Simulation summary

When ZnPtO2 (P4_2/mmc) is calculated with DFT-HSE06, the calculated least direct gap is 2.31 eV.
We ran r²SCAN+rVV10 on CaGe4Se5 (P1) and found that its shear modulus is 23 GPa and its Young's modulus is 58 GPa.